{"formula": "hexagonal In₂Ti₇B₁₂", "sg": "P-6m2", "xc": "PBEsol", "volume per atom [Å³/atom]": 10.1}
{"formula": "monoclinic MoTaO₅", "sg": "C2/m", "xc": "r²SCAN+U", "volume per atom [Å³/atom]": 13.8}